1. Ta3W2Mo2 in P-1, (010) surface plane, 11.9-Å-thick slab: r²SCAN mean distance to the nearest neighbour 2.679 Å, distance between the film's outermost nuclei 10.87 Å, shortest distance between two atoms 2.650 Å
2. ordered HfSb0.5As0.25P0.25, (11-20) film, thickness ≈ 8 Å, B substituted for the outermost P: PBEsol mean distance to the nearest neighbour 2.549 Å, height between the outermost atoms 6.334 Å, distance from a replaced site to the nearest atom of the rest of the film 2.284 Å
3. TaSn2 in P6422, (0001) surface plane, 7.4-Å-thick slab: r²SCAN mean distance to the nearest neighbour 2.844 Å, distance between the film's outermost nuclei 5.331 Å, shortest distance between two atoms 2.742 Å
4. Y2PdGe2 in P4/mbm, (100) surface plane, 13.5-Å-thick slab: r²SCAN mean distance to the nearest neighbour 2.748 Å, distance between the film's outermost nuclei 12.61 Å, shortest distance between two atoms 2.605 Å
5. MgInAl in P4/nmm, (100) surface plane, 9.3-Å-thick slab: r²SCAN mean distance to the nearest neighbour 2.909 Å, distance between the film's outermost nuclei 8.070 Å, shortest distance between two atoms 2.691 Å
6. TaMoSi in Pnma, (100) surface plane, 10.2-Å-thick slab: r²SCAN mean distance to the nearest neighbour 2.502 Å, distance between the film's outermost nuclei 8.949 Å, shortest distance between two atoms 2.368 Å
7. LaZnPO in P4/nmm, (100) surface plane, 8.0-Å-thick slab: HSE06 mean distance to the nearest neighbour 2.329 Å, distance between the film's outermost nuclei 6.032 Å, shortest distance between two atoms 2.234 Å
8. CrAl4 in I4/m, (100) surface plane, 9.7-Å-thick slab: PBEsol mean distance to the nearest neighbour 2.625 Å, distance between the film's outermost nuclei 9.324 Å, shortest distance between two atoms 2.577 Å
9. Ba2SnTe3 in P-3m1, (11-20) surface plane, 7.1-Å-thick slab: HSE06 mean distance to the nearest neighbour 3.296 Å, distance between the film's outermost nuclei 5.019 Å, shortest distance between two atoms 3.036 Å
10. PrCoGe in P4/nmm, (100) surface plane, 6.1-Å-thick slab: PBEsol mean distance to the nearest neighbour 2.478 Å, distance between the film's outermost nuclei 4.450 Å, shortest distance between two atoms 2.333 Å
11. HfGeTe, (100) film, thickness ≈ 10 Å, Pb substituted for the outermost Ge: PBEsol mean distance to the nearest neighbour 2.858 Å, height between the outermost atoms 8.553 Å, distance from a replaced site to the nearest atom of the rest of the film 3.008 Å
12. Ni3Sn in I4/mmm, (100) surface plane, 3.8-Å-thick slab: r²SCAN mean distance to the nearest neighbour 2.412 Å, distance between the film's outermost nuclei 2.964 Å, shortest distance between two atoms 2.363 Å
13. LaNiO3 in C2/c, (010) surface, 8.2 Å film: PBEsol mean distance to the nearest neighbour 1.978 Å, distance between the film's outermost nuclei 7.454 Å, shortest distance between two atoms 1.832 Å
14. RhCu2In in I-4m2, (100) surface plane, 3.9-Å-thick slab: r²SCAN mean distance to the nearest neighbour 2.552 Å, distance between the film's outermost nuclei 2.624 Å, shortest distance between two atoms 2.496 Å
15. Mn2AuC in R-3m, (11-20) surface plane, 4.3-Å-thick slab: PBEsol mean distance to the nearest neighbour 2.100 Å, distance between the film's outermost nuclei 2.833 Å, shortest distance between two atoms 1.876 Å
16. Cs2TaBr2I4 in C2/m, (110) surface plane, 6.4-Å-thick slab: PBEsol mean distance to the nearest neighbour 2.896 Å, distance between the film's outermost nuclei 3.313 Å, shortest distance between two atoms 2.541 Å
17. CaGa2Al2 in P4/nmm, (100) surface, 8.6 Å film: r²SCAN mean distance to the nearest neighbour 2.701 Å, distance between the film's outermost nuclei 6.908 Å, shortest distance between two atoms 2.518 Å
18. Pd3AuZn4 in P4/mmm, (110) surface plane, 4.1-Å-thick slab: r²SCAN mean distance to the nearest neighbour 2.615 Å, distance between the film's outermost nuclei 2.358 Å, shortest distance between two atoms 2.601 Å
19. Hf3S5Te in P31m, sheet, 1 layer: HSE06+D3 mean distance to the nearest neighbour 2.570 Å, height between the outermost atoms 3.298 Å, lattice constant a 6.362 Å
20. ordered Ba2.5Ca0.5Mg2 in P4/mmm, (101) surface plane, 12.7-Å-thick slab: r²SCAN mean distance to the nearest neighbour 3.724 Å, distance between the film's outermost nuclei 12.32 Å, shortest distance between two atoms 3.277 Å
21. Ti2Ru in I4/mmm, (100) surface plane, 7.6-Å-thick slab: r²SCAN mean distance to the nearest neighbour 2.560 Å, distance between the film's outermost nuclei 5.941 Å, shortest distance between two atoms 2.510 Å
22. Sc3Se2S2 in C2/m, (110) surface plane, 7.0-Å-thick slab: r²SCAN mean distance to the nearest neighbour 2.523 Å, distance between the film's outermost nuclei 6.172 Å, shortest distance between two atoms 2.475 Å
23. CaTlSbCl6 in P312, (11-20) surface plane, 14.0-Å-thick slab: HSE06 mean distance to the nearest neighbour 2.645 Å, distance between the film's outermost nuclei 13.15 Å, shortest distance between two atoms 2.428 Å
24. Fe2CoNi2 in R-3m, (10-11) surface plane, 8.5-Å-thick slab: r²SCAN (remark: doubtful: the cells may differ in a second way, such as a distortion that only some of them made, so their differences needn't come from the stated change) mean distance to the nearest neighbour 2.388 Å, distance between the film's outermost nuclei 7.269 Å, shortest distance between two atoms 2.357 Å
25. MoIr4Cu3Al4 in C2, (100) surface plane, 12.2-Å-thick slab: r²SCAN mean distance to the nearest neighbour 2.517 Å, distance between the film's outermost nuclei 10.96 Å, shortest distance between two atoms 2.450 Å
26. Fe5Pt4Ni in Pmmm, (110) surface plane, 6.5-Å-thick slab: PBEsol mean distance to the nearest neighbour 2.544 Å, distance between the film's outermost nuclei 4.317 Å, shortest distance between two atoms 2.433 Å
27. Ta4VGe3 in I4/mcm, (101) surface plane, 11.1-Å-thick slab: r²SCAN mean distance to the nearest neighbour 2.595 Å, distance between the film's outermost nuclei 9.786 Å, shortest distance between two atoms 2.460 Å
28. Sn2NiF6 in P-3, (10-10) surface, 10.1 Å film: HSE06 mean distance to the nearest neighbour 2.059 Å, distance between the film's outermost nuclei 8.385 Å, shortest distance between two atoms 1.923 Å
29. Ag2SnTe3 in Cmc21, (100) surface plane, 13.5-Å-thick slab: HSE06 mean distance to the nearest neighbour 2.748 Å, distance between the film's outermost nuclei 11.62 Å, shortest distance between two atoms 2.713 Å
30. LaCu3P2 in C2/m, (100) surface plane, 19.8-Å-thick slab: PBEsol mean distance to the nearest neighbour 2.417 Å, distance between the film's outermost nuclei 18.22 Å, shortest distance between two atoms 2.227 Å
31. SrIrIn2 in Cmcm, (001) surface plane, 16.1-Å-thick slab: r²SCAN mean distance to the nearest neighbour 2.820 Å, distance between the film's outermost nuclei 15.03 Å, shortest distance between two atoms 2.677 Å
32. ZnSb2 in P21/c, (001) surface plane, 8.6-Å-thick slab: HSE06 mean distance to the nearest neighbour 2.625 Å, distance between the film's outermost nuclei 7.545 Å, shortest distance between two atoms 2.571 Å